DFT results

r²SCAN+rVV10 run on MoWMgN4H2 (0001) in P3m1, #156 finished: semi-local DFT ionization potential (IP) = 1.89 eV, electron affinity (semilocal DFT) = 0.88 eV